At the optB88-vdW level, the Ir1 La1 P1(110) surface (space group I41md) (slab thickness = 5.8 Å) (remark: doubtful: it includes the strain energy of another functional's geometry) shows a surface energy σ of 1.27 J/m². According to HSE06, N4 O3 Sc2 Si3 (space group P-421m) has a calculated band gap Eg of 3.75 eV. At the PBE+D3(BJ) level, I-Cu2WS4 (space group I-42m) shows an average volume per atom of 20.4 A^3/atom. At the MACE-MPA-0 (machine-learned potential) level, Ge4 Si1 Sn3 (space group P-43m) shows an average volume per atom of 26.8 A^3/atom. According to PBE, a nitrogen-on-oxygen substitution (NO) (next to 1 W) in tetragonal WO3 (space group P4/ncc) (4.17% N-doped) has a calculated energy separation between the highest filled and lowest empty states of 0.000 eV. According to PBEsol, the C1 Hf1 N1 Zr1(11-20) surface (space group P3m1) (slab thickness = 4.8 Å) has a ⟨dNN⟩ of 2.119 angstrom, a slab thickness between the outermost nuclei of 3.134 angstrom and a minimum distance between any two atoms of 2.053 angstrom. According to mBJ, a neutral vacancy on the boron sublattice (VB) in As1 B1 (space group I-4m2) (32-atom supercell at -0.8% (001) epitaxial strain) (remark: doubtful: the moment doesn't fit the electron count, so bands are partly filled on this k-mesh) has a total spin moment per cell of 1.889 μB and a maximum spin magnetic moment on a single atom of 0.196 μB. At the PBEsol level, the Cu2 Y1(100) surface (space group Imma) (slab thickness = 6.4 Å) shows a near-Fermi-level density of states (DOS, window half-width ≈ 0.2 eV) of 0.751 states/eV per atom.